Formula & Symmetry & Case & Theory & Average DOS within approximately ±0.2 eV of the Fermi level [states/eV per atom] & avg. Fermi velocity v$_F$ [10⁵ m/s] & Total energy per atom referenced to zero strain [meV atom⁻¹] & Uniaxial tensile stress (negative in compression) [GPa] \\
\hline
NiPtAl$_2$ & #123 & uniaxial strain ∥ [001]: +1.6%, transverse dimensions constant & r2SCAN+rVV10 & 0.427 & 6.441 & 2.466 & 3.631 \\